Calculated properties

r2SCAN meta-GGA predicts that Ti6Nb5Au [Immm] has a DOS at E_F of 1.38 per eV per atom. r2SCAN meta-GGA predicts that Y2Rh5B2Sb [P4/mbm, No. 127] has a DOS at E_F of 0.28 per eV per atom.